Simulation summary

Compound & Space group & System & Functional & Remark & Result \\
\hline
rock-salt AlN co-doped with 12.5 at.% In and 12.5 at.% Gd (cation basis) & - & zero external stress, random alloy modelled by one Al$_{36}$In$_6$Gd$_6$N$_{48}$ SQS & r2SCAN+rVV10 & - & mean net Bader charge of Al 2.51 e; mean net Bader charge of Gd 1.90 e; mean net Bader charge of In 1.66 e; mean net Bader charge of N -2.33 e \\
amorphous phase of ZrO$_2$ & - & one triplet O2 molecule & r2SCAN on r2SCAN+rVV10 geometries & not checked against measurements; a learned potential made the glass; the search can miss sites where the gas takes an electron or reacts; for the intact gas, which may also react with the glass; in some cells the gas reacts beyond the saddle, or a lower path may be missing, or the gas is partly an ion, which semilocal DFT favours, or some of the gas's spin passes to the glass, or a structure isn't fully relaxed, or the top is approximate, as no saddle converged, or one of the path's saddles is unconfirmed, so the barrier may be too low & activation energy for permeation, from the gas phase to the top of the easiest path through the glass (median of 5 cells) 4.37 eV; diffusion energy barrier ΔE$_{diff}$ (top of the easiest pathway through the glass, with the lowest-energy site as zero), median value for 5 cells 3.24 eV \\
one Cl atom replacing one O atom in amorphous Ga-Zn oxide (Ga:Zn atomic ratio 1:1) & - & site-averaged & HISS & a learned potential made the glass; not checked against measurements; some of its traps are shallow in r2SCAN, and may ionise in a larger cell & (+/-) transition level below the conduction band 0.23 eV \\
Si2N2O & Cmc21 & Sc on Si's site, net spin 1 μB at charge 0 and 0 μB at charge -1 & DD-r2SCAN + one-dimensional multiphonon theory with HSE06 coupling & from an extrapolated curve; near or past the s-wave limit, so it only shows fast capture; such values missed their lab check badly, and real capture can be far faster & direct non-radiative multiphonon capture cross-section for holes at 300 K, defect initially in charge state -1 1.6e-13 cm² \\
rhenium (Re) & P6$_3$/mmc & Ga at a substitutional site & PBEsol on r2SCAN geometries & not checked against measurements & solution energy of Ga relative to bulk Ga 0.37 eV \\
baddeleyite-type hafnium(IV) oxide & - & S at the O position paired with Sc at the Hf position, charge +3, at a 3-fold site of O, C1 symmetry, atom: the defect's S, with 2 O, 1 Sc and 4 Hf as neighbours & HSE06 at r2SCAN's lattice & - & Einstein frequency along the stiffest axis (all other atoms fixed) 513 cm⁻¹ \\
an O vacancy holding one H in amorphous In-Al oxide (In:Al = 2:1) & - & 6 sampled sites that can trap electrons, Fermi level at the conduction band minimum & HISS & a learned potential made the glass; not checked against measurements & site fraction with stable q = +1 83 %; site fraction with stable q = -1 17 % \\
unsupported 4-cation-layer slab model of the rutile (P42/mnm) SnO$_2$ (110) surface & - & 2×1 in-plane cell, uptake of 4 HF per face per 43 Å² & r2SCAN on r2SCAN+rVV10 geometries & not checked against measurements & surface formation energy (mean of both faces, relative to the crystal and free HF at 0 K) -0.72 J m-2; energy relative to bulk rutile (P42/mnm) and isolated HF at 0 K -241.9 meV per cation; reaction energy per HF taken up by the bare film (negative if exothermic) -1.358 eV \\
Ca/Hf co-substituted GaN in the layered hexagonal phase, kept flat, with cation-site fractions of 16.7% and 16.7%, respectively & - & pinned to the wurtzite polymorph's (0001) surface mesh, biaxial in-plane strain of +2%, cation disorder from a single Ga$_{32}$Ca$_8$Hf$_8$N$_{48}$ SQS & PBEsol & not checked against measurements & a-axis length 3.416 Å; c lattice parameter 4.810 Å \\
the reaction Mo(CH2CHCH2)Cp(CO)2* + O* → MoCp(CO)2* + CH2CH(CH2)O* on Mo(111) & - & - & harmonic transition-state theory on rev-vdW-DF2 & this method missed its lab check on barriers; a lower path, on which other bonds change too, may exist; the barrier may be far too high, as the path may not begin at the reactant's lowest pose; only an estimate, as no saddle converged & log₁₀(k$_1$/s⁻¹), forward step, per site with θ = 1 for each adsorbed reactant, T = 200 °C -2.4; log₁₀(k$_1$/s⁻¹), forward step, per site with θ = 1 for each adsorbed reactant, T = 300 °C 0.4; log₁₀(k$_1$/s⁻¹), forward step, per site with θ = 1 for each adsorbed reactant, T = 400 °C 2.5; log10 of the reverse rate constant in s⁻¹ at 300 °C, per site at unit coverages 5.6 \\
Ga$_2$O$_3$ (amorphous) & - & Ga atom (with a share of the trapped electrons; neighbours O at 1.87, 1.88 and 1.91 Å; nearest metal Ga at 2.40 Å; 3.31 Å from the defect) at interstitial H (charge -1; as a hydroxyl; nearest metals Ga at 2.3 Å, Ga at 2.3 Å, Ga at 2.4 Å, Ga at 2.5 Å and Ga at 2.9 Å) & r2SCAN ΔSCF & not checked against measurements; a learned potential made the glass; metals trap two of the electrons; includes a lasting rearrangement of the glass; without the cell's charged background, about 0.2 eV higher per unit of positive charge & Ga 2p core-level binding energy shift relative to the Ga average in the defect-free film -0.54 eV \\
Mo$_3$Al & Pm$\bar{3}$n & migration of the B interstitial, rate-limiting transition state for 3D diffusion, B with 3 Mo and 2 Al neighbors & r²SCAN & - & vibrational quantum of B for the lower of two modes orthogonal to the reaction coordinate (rigid host) 52 meV; energy ħω of the higher of the two B modes transverse to the diffusion path (frozen lattice) 94 meV \\
Rh(MeCp)(chd) adsorbed on Rh(100) & - & chd: 1,3-cyclohexadiene & rev-vdW-DF2 & this method missed its lab check on binding energies; an adsorbed state has a lower form, perhaps behind a barrier & harmonic-oscillator adsorption free energy at 10 Pa, 200 °C -0.47 eV; harmonic-oscillator adsorption free energy at 10 Pa, 300 °C -0.20 eV; harmonic-oscillator adsorption free energy at 10 Pa, 400 °C 0.07 eV \\
H elimination from adsorbed COOH to adsorbed CO$_2$ on Si-terminated ZrSi$_2$(021) (lattice axes c < a < b) & - & - & r2SCAN+rVV10//rev-vdW-DF2 & not checked against measurements & reaction energy for separately adsorbed reactants and products -0.20 eV \\
Ho-doped tetragonal (P42/nmc) HfO$_2$ with Ho on 12.5% of cation sites and compensating vacancies on 3.12% of O sites & - & zero external stress, random alloy modelled by one Hf$_{28}$Ho$_4$O$_{62}$ SQS & HSE06 on r2SCAN+rVV10 geometries & not checked against measurements; the tetragonal cell is distorted, and is tetragonal only on average; 4f levels left out & computed bandgap energy (counting any defect levels) 6.01 eV \\
the gas-phase oxidative addition Rh(C2H4)2(acac) + CH3OH → RhH(C2H4)2(CH3O)(acac) & - & acac: acetylacetonate & ωB97X-D3(BJ) & - & Hirshfeld charge of Rh in the first reactant 0.36 e; length of the reacting O–H bond in the second reactant 0.96 Å; Mayer bond order of the reacting O-H bond in the second reactant 0.98; q(O) (Hirshfeld, second reactant) -0.26 e \\